Calculated properties

B3LYP-D4/C-PCM with no outer waters run on [Fe(NH2OH)2(H2O)4]³⁺ dissolved in water, octahedral, sextet, ligand bound by 2 O on N, protonated at amine N ×2; ligand, in any protonation state: hydroxylamine finished: O-H bond distance (most positive H) = 0.973 Å, zero-point energy = 492.4 kJ/mol, coordination number of iron = 6
B3LYP-D4/C-PCM with no outer waters run on aqueous [ReO3Cl(H2O)2] complex, distorted octahedral coordination, spin singlet finished: O-H bond distance (most positive H) = 0.973 Å, zero-point energy = 160.3 kJ/mol, coordination number of rhenium = 6
B3LYP-D4/C-PCM with no outer waters run on aqueous [Zr(C2H4NO2)(OH)3(H2O)] complex, distorted octahedral, singlet, ligand bound by 1 amine N and 1 carboxyl O; ligand, in any protonation state: glycinate finished: O-H bond distance (most positive H) = 0.971 Å, zero-point energy = 339.9 kJ/mol, coordination number of zirconium = 6
B3LYP-D4/C-PCM with no outer waters run on monocation [Cu(C2H3O3)(H2O)4]⁺ in water solution, octahedral, doublet, ligand bound by 1 alcohol OH and 1 carboxyl O, protonated at coordinated alcohol O; ligand, in any protonation state: glycolate finished: O-H bond distance (most positive H) = 0.973 Å, zero-point energy = 402.1 kJ/mol, coordination number of copper = 6